Computed values

With r2SCAN, we obtain for Pb substituting for Tl in a sheet of CaTlI3 (1 in 6) a net magnetic moment of the simulation cell (spin only) of 1 Bohr magnetons and a maximum spin magnetic moment on a single atom of 0.457 Bohr magnetons.

With LDA, we obtain for a (100)-oriented film of YAu (around 11 angstroms thick, outermost gold swapped out for cobalt) a magnetic moment per atom of 0.1 μ_B/atom.

With PET-MAD-S 1.6 (machine-learned potential), we obtain for rhombohedral Sc2BiSe in R-3m a bulk modulus K of 63 GPa.

Calculations on monoclinic Zn8CdSe9 in Cm (near configuration) with HSEsol (remark: doubtful: it includes the strain energy of another functional's geometry) yield a pair binding energy (negative = bound) of 0.073 eV.

With SCAN, we obtain for rhombohedral Ge4P5N3 in R3 (remark: doubtful: it includes the strain energy of another functional's geometry) an energy relative to the composition-weighted average of GeN2 and GeP2 in their Pa-3 forms of 157.8 meV/atom.

With HSE06, we obtain for tetragonal Hf2WSi2 in P4/mbm an electronic density of states near the Fermi level (within about 0.2 eV) of 0.229 states/eV per atom.

Calculations on Ge_Al (site 1 of 2) in monoclinic YInAl4N6 in Cm (1 out of 12) with r2SCAN yield a lattice parameter along the a axis of 5.723 Å, a cell length b of 9.983 Å, a cell length c of 5.152 Å, an average bond length at the dopant site (4 nearest neighbors) of 1.864 Å and a lattice volume change on a per-atom basis of 1.017 %.

With PBEsol, we obtain for the orthorhombic ordered Ga0.5Al0.5N(100) surface in Pna2_1 (film thickness 8.2 Å) an EA of 3.6 eV.